LiAu2Br5 (lithium gold bromide) in P1; r2SCAN+rVV10; exfoliation energy per unit area 13.6 meV/Å^2; exfoliation energy 75 meV atom⁻¹; ΔV_vac across the monolayer 0.15 eV
intermetallic Sr3CaPd2 in C2/m; r2SCAN+rVV10; exfoliation energy per unit area 46.3 meV/Å^2; exfoliation energy 210 meV atom⁻¹; density of states D(EF) of the free-standing layer 0.63 per eV per atom; monolayer WF 2.80 eV; layer height h from lowest to highest nucleus 5.15 Å